When an O atom (bonded to 4 In; 3.27 Å from the defect) at an O vacancy holding two H (charge +2; as one H on metal and a hydroxyl; the missing O was bonded to 2 In and 2 Zn; nearest metals In at 2.0 Å, In at 2.2 Å, Zn at 2.2 Å, Zn at 2.3 Å and Ga at 3.4 Å) in low-density a-InGaZnO4 (ρ = 5.24 g/cm³) is calculated with DFT (r2SCAN) (remark: not checked against measurements; a learned potential made the glass; without the cell's charged background, about 0.2 eV higher per unit of positive charge; with the core hole its sign may differ), the initial-state O 1s binding-energy shift (relative to its element's mean in the defect-free film) is -0.03 eV and the initial-state O 1s binding-energy shift (relative to the same atom without the defect) is 0.15 eV.

We ran rev-vdW-DF2 on the surface reaction H2O(ads) + I(ads) → HI(ads) + OH(ads) on Ni/Si-terminated NiSi(111) (remark: not checked against measurements) and found that its reaction energy (each species adsorbed separately) is 0.49 eV.

We ran rev-vdW-DF2 on SO2 adsorbed on bare Cu(111) (coverage 1.14 per nm², intact) (remark: the same calculation in r2SCAN+rVV10 missed its lab check) and found that its adsorption energy (negative if bound) is -0.81 eV.

We ran scalar-relativistic r2SCAN on a two-atom system of uncharged Si and Cu in free space (screened-to-unscreened ratio of the internuclear potential, for the lowest state found) (remark: not checked against measurements) and found that its screening function (0.2 Å apart) is 0.265, its screening function (0.25 Å apart) is 0.209, its screening function (0.3 Å apart) is 0.164, its screening function (0.35 Å apart) is 0.129, its screening function (0.4 Å apart) is 0.103 and its screening function (0.45 Å apart) is 0.0827.

When C on O's site in beta-Ga2O3 (C2/m) (on the O site with 3 Ga neighbours at a mean 1.91 Å, net spin 0 μB at charge +2 and 1 μB at charge +1, in a metastable form at charge +1) is calculated with DFT (r2SCAN) (remark: one charge is never the lowest (negative U); this method missed its lab check), the transition level above valence band (+2/+1) is 1.83 eV and the transition level below conduction band (+2/+1) is 1.19 eV.

When Re on Zr's site in monoclinic ZrO2 (P21/c) (net spin 1 μB at charge +2 and 2 μB at charge +1) is calculated with DD-r2SCAN (remark: such barriers missed their lab check, and real ones can be far lower), the classical capture barrier from the configuration-coordinate curves (electron capture at charge +2) is 1.82 eV and the Marcus capture barrier (electron capture at charge +2) is 1.89 eV.

When Sn diffusing interstitially in diamond cubic silicon (No. 227) (path: the lowest for long-range travel, charge +2) is calculated with hybrid DFT (HSE06), the migration barrier is 1.21 eV.

We ran r2SCAN+rVV10 on isolated gold adatom on an unsupported 2H-MoTe2 monolayer (remark: not checked against measurements) and found that its formation energy when neutral (from fcc Au) is 2.43 eV.

When a Zn atom (bonded to 4 O; 3.28 Å from the defect) at an O vacancy (charge 0; the missing O was bonded to 1 Ga and 3 Zn; nearest metals Ga at 1.6 Å, Zn at 1.6 Å, Zn at 1.9 Å, Zn at 2.5 Å and Zn at 3.3 Å) in amorphous indium gallium zinc oxide with an atomic ratio of In:Ga:Zn = 1:3:6 is calculated with DFT (r2SCAN) (remark: not checked against measurements; a learned potential made the glass; with the core hole its sign may differ), the initial-state Zn 1s binding-energy shift (relative to its element's mean in the defect-free film) is -0.04 eV and the initial-state Zn 1s binding-energy shift (relative to the same atom without the defect) is 0.04 eV.

We ran LDA on rescaled PBEsol geometries on a (112) slab of aluminum (Al) (No. 225) (unreconstructed (111) vicinal) (remark: not checked against measurements) and found that its surface energy is 1.13 J/m². Experiment gives Al (fcc, Fm-3m) a mean surface energy of 1.169 J/m² (polycrystal, ultrasonic measurement).

When the reaction Si-O + H2 → Si-H + H-O of one molecule with one Si-O bond in Si2N2O glass (one 1.68 Å bond chosen for a low-energy final state, first coordination shell 3 O + 1 N around the attacked Si and 2 Si around the leaving O, whose bond angle is 89°) is calculated with rev-vdW-DF2 on r2SCAN+rVV10 geometries (remark: not checked against measurements; a learned potential made the glass), the energy of the molecule beside the bond before it reacts (relative to the free gas and the empty glass) is 0.34 eV.

When the reaction Et2S → C4H9S* + H* (by C-H scission, on the surface's metal atoms; Et2S = diethyl sulfide) on TiN(100) (clean surface) (cell footprint 1.16 nm², gas pressure set to 10 Pa) is calculated with transition-state theory on optB88-vdW//r2SCAN+rVV10 (remark: r2SCAN+rVV10 missed its lab check on sticking probabilities; with estimated vibrations), the log10 of the rate constant of the reaction from the adsorbed state in s⁻¹ (250 °C) is -0.6.

When a 5-layer WS2 slab with the stacking sequence AbA-CaC-AcA-CaC-AbA (anion positions in capital letters, lowest atomic plane first) is calculated with DFT (LDA) (remark: not checked against measurements), the lattice constant (fixed at the lone layer's) is 3.131 Å, the electrostatic potential step (vacuum above minus below) is 0.0 mV and the out-of-plane 2D polarization (positive upward) is 0.000 pC/m.

When the reaction InCl(g) → InCl* (adsorption of a growth species) on clean GaP(001)-2×4 with mixed dimers (2.36 nm² cell) is calculated with HSE06-D3(BJ)//r2SCAN+rVV10 (remark: not checked against measurements), the adsorption energy (negative if bound) is -1.52 eV.

We ran r2SCAN + Boltzmann transport with a constant mean free path on VHfSi (No. 129) (structure optimized with r2SCAN) (remark: this method missed its lab check; so anisotropic that a polycrystal's value can lie far from the mean) and found that its ordinary weak-field Hall coefficient at 295 K (negative if electron-like) (field along a) is 1.85 ×10⁻¹⁰ m³/C, its ordinary weak-field Hall coefficient at 295 K (negative if electron-like) (field along c) is 0.789 ×10⁻¹⁰ m³/C and its ordinary weak-field Hall coefficient at 295 K (negative if electron-like) (averaged over directions) is 1.50 ×10⁻¹⁰ m³/C.

When the gas-phase dissociative electron attachment e⁻ + AlCl2(hfac) → AlCl2 + hfac⁻ (hfac: hexafluoroacetylacetonato) is calculated with r2SCAN-D4//ωB97X-D3(BJ) (remark: not checked against measurements), the thermochemical threshold energy at 0 K is 1.78 eV.

We ran PBE0-D3(BJ)/SMD//B3LYP-D4 on germanium Ge-Ge bond oxidation (aqueous, oxidizer H2O2, cluster model GeHF2-GeH3) (3 extra explicit H2O, [etchant] = 1 M, multistep oxidation pathway) (remark: this method missed its lab check; ωB97M-V's barriers for Ge and SiGe are far above those from measured etch rates) and found that its Gibbs energy barrier at 25 °C (largest rise from the reactants or any minimum reached first) is 104.5 kJ/mol and its log10 of the Eyring rate per bond in s⁻¹ (25 °C, 1 mol/L of etchant) is -5.5.

When tetragonal (P42/nmc) ZrO2 co-doped with Y on 6.25% and Gd on 6.25% of the cation sites, with compensating vacancies on 3.12% of the O sites (zero stress, one Zr28Y2Gd2O62 special quasirandom structure (SQS)) is calculated with r2SCAN+rVV10, the density is 6.163 g/cm³ and the effective polar phonon frequency is 244 cm-1.

When BHOH adsorbed on Ru(0001) is calculated with rev-vdW-DF2 (remark: this method missed its lab check; a bond is so stretched that an adsorbate may be little more than its pieces), the formation energy (against BH3(g), H2O(g) and H2(g)) is -3.16 eV.

When a C atom (in C7H12HfNO2; bonded to H, 2 C and Hf; one of 5 alike) of the adsorbed product of the step O-Hf(C5H5)(NMe2)2* + H2O2 → O-Hf(C5H5)(NMe2)(OOH)* + HNMe2 (earlier: HfCp(NMe2)3 binds at O-H and loses NMe2 as HNMe2) on α-cristobalite SiO2(101) surface with 4.9 single silanol groups per nm² (coverage 0.61 × 10¹⁴ cm⁻²) is calculated with r2SCAN ΔSCF on r2SCAN+rVV10 geometries (remark: its lab check passed, but had no case like this; the product may have lower forms), the core-level C 1s binding energy (from the vacuum level of the adsorbate-free surface, calibrated to one measured line) is 289.97 eV.

When dissociative electron attachment to gas-phase GeH3(OH) yielding GeH2(OH)⁻ + H is calculated with B2GP-PLYP-D3(BJ)//ωB97X-D3(BJ) (remark: not checked against measurements), the thermochemical threshold energy at 0 K is 1.84 eV.

When the V_{O}–V_{O} complex in monoclinic hafnium dioxide (No. 14) (global-minimum configuration found for each charge state) is calculated with hybrid DFT (HSE06) (remark: not checked against measurements), the relaxation volume (charge +1, Fermi level at the valence band top) is -2.7 Å³ and the relaxation volume (charge +1, Fermi level at the conduction band bottom) is -2.7 Å³.

We ran scalar-relativistic CCSD(T) on a two-atom system of uncharged Li and Cl in free space (lowest electronic state found, head-on collision, vs. center-of-mass energy) (remark: not checked against measurements; less sure, as one determinant describes the pair poorly) and found that its distance of closest approach (at 3000 eV) is 0.120 Å.

We ran CCSD(T)//ωB97X-D3(BJ) on gaseous TiCl2(OH) (name: dichloro(hydroxo)titanium) (remark: not checked against measurements; a structure keeps a stray imaginary mode) and found that its adiabatic electron affinity is 1.28 eV and its anion vertical detachment energy is 1.77 eV.

We ran PBE0-D3(BJ) on r2SCAN+rVV10 geometries on one CH4 molecule in amorphous C96H54 (a-C:H, [H] = 36 at.%) (closest guest–host pair H···H at 1.66 Å, in one cell's bottleneck centred 1.8 Å from the nearest atom of the glass without the guest) (remark: not checked against measurements; the glass is a bond-switching model; a lower path may be missing) and found that its barrier to permeation (highest point of the easiest path through the glass, relative to the free gas) is 1.70 eV and its barrier to diffusion (highest point of the easiest path through the glass, relative to the lowest site) is 1.99 eV.

We ran DD-RSH-CAM on the point defect Rh_{Si} in β-silicon nitride and found that its distance from the Rh atom to its nearest neighbour, N (charge -2) is 2.01 Å, its displacement of the Rh atom from the lattice site (charge -2) is 0.13 Å, its distance from the Rh atom to its nearest neighbour, N (charge -4) is 2.04 Å, its displacement of the Rh atom from the lattice site (charge -4) is 0.65 Å, its distance from the Rh atom to its nearest neighbour, N (charge -5) is 2.01 Å and its displacement of the Rh atom from the lattice site (charge -5) is 0.74 Å.

When the reaction P (adatom) + As (top layer) → P (top layer) + As (adatom) (an adatom's exchange into the top layer) on unpassivated clean AlAs(110) surface (cell cross-section 1.36 nm² parallel to the surface) is calculated with HSE06-D3(BJ)//r2SCAN+rVV10 (remark: not checked against measurements), the reaction energy is -0.07 eV and the reaction energy (to the product, at the best site found) is -0.22 eV.

We ran r2SCAN+rVV10 on NaCl-type AlN with Sc substituting 33.3% of the cations (zero stress, one Al32Sc16N48 special quasirandom structure (SQS)) (remark: this method missed its lab check) and found that its energy relative to the wurtzite phase is 47.9 meV per formula unit.

We ran r2SCAN+rVV10 on rescaled rev-vdW-DF2 geometries on B in place of one Ta atom 1.2 Å below the Si-terminated TaSi2(10-12) surface (B relaxes off the site) (remark: the same calculation in rev-vdW-DF2 missed its lab check on pure metals; metastable, as the impurity lies over 1 eV lower away from the site) and found that its substitution energy (B taken from gaseous BH3 minus 3/2 H2, Ta returned to solid Ta) is 2.67 eV.

When Mn substituting for Ti at the (011) twin boundary in C54 TiSi2 (one solute atom per 1.13 nm², with a the shortest axis and c the longest) is calculated with RPBE (remark: not checked against measurements), the segregation energy from a substitutional site in bulk TiSi2 (negative if bound) (most stable site) is 0.00 eV.

We ran DFT (r2SCAN) on the 16 Ga atoms in amorphous indium gallium zinc oxide with an atomic ratio of In:Ga:Zn = 4:2:3 (sample 6, generated by quenching, no defect introduced) (remark: not checked against measurements; a learned potential made the glass) and found that its mean initial-state Ga 1s binding-energy shift (of the 10 bonded to 4 O, relative to the mean of all) is 0.04 eV and its mean initial-state Ga 1s binding-energy shift (of the 6 bonded to 5 O, relative to the mean of all) is -0.07 eV.

We ran ωB97M-V without VV10//ωB97X-D3(BJ) on gaseous Rh(OH)3 (name: trihydroxorhodium) (remark: not checked against measurements) and found that its mean static electronic polarizability is 7.78 Å³.